{"compound": "CaAg2SnSe4", "space_group": "I222", "method": "r2SCAN+rVV10", "CBM effective mass [m0]": 0.31}
{"compound": "Cs2CeHo2S6", "space_group": "#12", "method": "r2SCAN+rVV10", "S 3p orbital occupancy per atom": 4.8, "mean energy of the filled sulfur 3p states measured from the valence band edge [eV]": -1.20}
{"compound": "Sc6PdC4", "space_group": "Cmcm", "method": "r2SCAN", "mean interband ε″ (800–2500 nm)": 16}
{"compound": "Fe3B7O14", "space_group": "#9", "method": "r2SCAN+U shifted to the HSE06 gap", "calculated absorption threshold measured from the band-gap energy [eV]": 1.48, "direct-transition absorption onset at α = 10 × 10⁴ cm⁻¹ [eV]": 3.83, "optical absorption coefficient for vertical transitions at a wavelength of 589 nm [per μm]": 0.00, "ideal PCE at 0.5 μm absorber thickness (direct transitions only) [%]": 1.8}
{"compound": "Ag5Al4", "space_group": "#12", "method": "r2SCAN", "elastic modulus c46 [GPa]": 17.6}
{"compound": "Pb2PaVO6", "space_group": "#14", "method": "r2SCAN", "effective mass of electrons along the crystallographic b axis [m0]": 1.6, "electron effective mass along a direction 7° from [100] [m0]": 7.0, "conduction-band effective mass at 7° from the normal to the (001) plane [m0]": 14}
{"compound": "Sc2PtSi", "space_group": "#11", "method": "r2SCAN", "formation energy from the elements [eV per atom]": -1.10}
{"compound": "TaP2O7", "space_group": "#205", "method": "r2SCAN", "CBM effective mass [m0]": 2.30}
{"compound": "NbV3W2", "space_group": "#65", "method": "r2SCAN", "atomic volume [A^3/atom]": 14.8}
{"compound": "Y3Cu2Si3", "space_group": "#63", "method": "r2SCAN", "avg. Bader charge (Y) [e]": 1.68, "avg. Bader charge (Cu) [e]": -0.81, "avg. Bader charge (Si) [e]": -1.14}
{"compound": "La3Mg3IrAu2", "space_group": "#189", "method": "r2SCAN", "avg. Bader charge (La) [e]": 1.36, "avg. Bader charge (Mg) [e]": 1.34, "avg. Bader charge (Ir) [e]": -3.63, "avg. Bader charge (Au) [e]": -2.23}
{"compound": "Cs2NiAuO4", "space_group": "Fdd2", "method": "r2SCAN+U+rVV10", "calculated E_g^dir [eV]": 1.17, "calculated SOC-corrected band gap [eV]": 1.09}
{"compound": "Mg4RhAu3", "space_group": "#123", "method": "r2SCAN", "calculated SOC-corrected band gap [eV]": 0.00}
{"compound": "Ba2Au2Zn3", "space_group": "#12", "method": "r2SCAN", "elastic modulus c46 [GPa]": 3.9}
{"compound": "C10H11Cl2N3Pd", "space_group": "P-1", "method": "r2SCAN with spin–orbit coupling", "r2SCAN gap with SOC [eV]": 2.96}
{"compound": "BaAgIn2Ge", "space_group": "#107", "method": "r2SCAN", "mean interband ε″ (800–2500 nm)": 21}
{"compound": "Y6Rh2In", "space_group": "#71", "method": "r2SCAN", "Y 4d orbital occupancy per atom": 2.0, "yttrium 4d band centre (filled states only, Fermi level at zero) [eV]": -1.63, "Rh 4d orbital occupancy per atom": 8.4, "rhodium 4d band centre (filled states only, Fermi level at zero) [eV]": -2.65, "In 5s orbital occupancy per atom": 1.2, "indium 5s band centre (filled states only, Fermi level at zero) [eV]": -5.74}
{"compound": "BaSrAuZn", "space_group": "F-43m", "method": "r2SCAN", "bare plasma frequency ω_pl [eV]": 4.58, "v_F,rms [×10⁵ m/s]": 5.12, "ρλ [×10⁻¹⁶ Ω m²]": 13.1}
{"compound": "Cs2CaPuO6", "space_group": "#225", "method": "r2SCAN shifted to the HSE06 gap with spin–orbit coupling", "refractive index extrapolated to infinite wavelength": 2.12, "electronic dielectric constant": 4.48, "RI at 589 nm": 2.24, "direct-transition absorption onset at α = 1 × 10⁴ cm⁻¹ [eV]": 2.03, "calculated absorption threshold measured from the band-gap energy [eV]": 0.00, "direct-transition absorption onset at α = 10 × 10⁴ cm⁻¹ [eV]": 3.72}
{"compound": "Rh4CuZn5", "space_group": "#123", "method": "r2SCAN", "mean atoms-in-molecules (AIM) basin volume for Rh [Å3]": 16.2, "mean atoms-in-molecules (AIM) basin volume for Cu [Å3]": 12.6, "mean atoms-in-molecules (AIM) basin volume for Zn [Å3]": 10.8}
{"compound": "CaScS2", "space_group": "#166", "method": "r2SCAN", "remark": "metallic, and in good metals electrons carry most of the heat", "electronic contribution to the thermal conductivity at 300 K (Wiedemann–Franz law) [W/m·K]": 30, "Pugh's ductility index (B/G)": 1.43, "longitudinal wave speed c_L [km s⁻¹]": 7.13, "transverse elastic wave velocity v_t [km s⁻¹]": 4.29, "mean sound velocity v_m [km s⁻¹]": 4.74, "Θ_D [K]": 521, "amorphous limit of the lattice thermal conductivity [W/m·K]": 1.2}
{"compound": "Ba3SiP3", "space_group": "Cmce", "method": "HSE06", "calculated band gap [eV]": 0.00}
{"compound": "CaMgS2", "space_group": "P4/mmm", "method": "r2SCAN with spin–orbit coupling", "SO split-off energy [eV]": 0.090, "spin splitting of the valence band [meV]": 0.00, "valence-band spin-splitting coefficient α [eV Å]": 0.00, "energy separation of the spin-split conduction bands [meV]": 0.00, "conduction-band spin-splitting constant α [eV Å]": 0.00}
{"compound": "Sr5Au2", "space_group": "#15", "method": "r2SCAN", "remark": "elastically unstable", "density ρ [g cm⁻³]": 5.03}